r2SCAN+rVV10 gives trigonal Pt2ZrSe6 (P-31m, trigonal) a magnetization M of 0.00 μ_B/atom. r2SCAN+rVV10 predicts that monoclinic CaPbBr4 (C2/m, monoclinic) has a magnetization M of 0.00 μ_B/atom. PBE predicts that orthorhombic Li4Y3Al7 (Immm, orthorhombic) has a magnetization M of 0.00 μ_B/atom. r2SCAN+U gives monoclinic Cr2TaO6 (P21, monoclinic) a magnetization M of 0.56 μ_B/atom. r2SCAN+rVV10 predicts that hexagonal Li3Ca2Cu2As3 (P63/mmc, hexagonal) has a magnetization M of 0.00 μ_B/atom. r2SCANh predicts that tetragonal CuZn2AlSe4 (I-42m, tetragonal) has a magnetization M of 0.00 μ_B/atom. r2SCAN+U+rVV10 gives rhombohedral Cs4MnSb2Cl12 (R-3m, rhombohedral) a magnetization M of 0.00 μ_B/atom. r2SCAN+rVV10 predicts that orthorhombic LiMn4AsTe3 (P2221, orthorhombic) has a magnetization M of 0.00 μ_B/atom. r2SCAN+D3 gives tetragonal Cu2AuTaTe4 (P-42m, tetragonal) a magnetization M of 0.00 μ_B/atom. r²SCAN predicts that rhombohedral CsFe(CO3)2 (R-3, rhombohedral) has a magnetization M of 0.00 μ_B/atom. r²SCAN gives hexagonal BaPd3Al2 (P6/mmm, hexagonal) a magnetization M of 0.00 μ_B/atom. r2SCAN+rVV10 predicts that triclinic AgHg4O4F (P-1, triclinic) has a magnetization M of 0.00 μ_B/atom. r²SCAN gives triclinic LaMn6GeO12 (P-1, triclinic) (remark: the magnetic order is undecided) a magnetization M of 0.05 μ_B/atom. r²SCAN gives tetragonal Ba3GaS4Cl (I4/mcm, tetragonal) a magnetization M of 0.00 μ_B/atom. r2SCAN+U predicts that Ca2VO4 (Cmce) (remark: the magnetic order is undecided) has a magnetization M of 0.00 μ_B/atom. PBE gives monoclinic HfWO5 (C2/c, monoclinic) a magnetization M of 0.00 μ_B/atom. r²SCAN predicts that tetragonal Fe2CoB (I-4, tetragonal) has a magnetization M of 1.59 μ_B/atom. HSE06 predicts that tetragonal RbAuI2 (P4/mbm, tetragonal) has a magnetization M of 0.00 μ_B/atom. PBE gives tetragonal Li2YSi2 (I4/mmm, tetragonal) a magnetization M of 0.00 μ_B/atom. PBE predicts that cubic Li2AgSn (F-43m, cubic) has a magnetization M of 0.00 μ_B/atom. r2SCAN+U gives monoclinic LiSrFeF6 (P21/c, monoclinic) (remark: the magnetic order is undecided) a magnetization M of 0.00 μ_B/atom. r²SCAN gives orthorhombic BaSrBe4As4 (Cmmm, orthorhombic) a magnetization M of 0.00 μ_B/atom. r2SCAN+rVV10 gives rhombohedral H2Si2O3 (R-3, rhombohedral) a magnetization M of 0.00 μ_B/atom. PBE predicts that KSbF6 (Cmcm) has a magnetization M of 0.00 μ_B/atom. r2SCAN+U gives triclinic Fe3TiO6 (P1, triclinic) a magnetization M of 0.60 μ_B/atom. PBE predicts that tetragonal Li4Rh2ZnPb (I-42d, tetragonal) has a magnetization M of 0.00 μ_B/atom. PBE gives cubic LaAuGe (F-43m, cubic) a magnetization M of 0.00 μ_B/atom. PBE gives cubic CuV2Se4 (Fd-3m, cubic) a magnetization M of 0.43 μ_B/atom. r²SCAN predicts that orthorhombic CsAu (Pnma, orthorhombic) has a magnetization M of 0.00 μ_B/atom. optB86b-vdW gives K2PtAs2 (Cmcm) a magnetization M of 0.00 μ_B/atom. r2SCAN+U gives FeSnO3(OH) (Pmc21) a magnetization M of 0.00 μ_B/atom. r²SCAN predicts that Hf9Re3PtSi (P63/mmc) has a magnetization M of 0.00 μ_B/atom.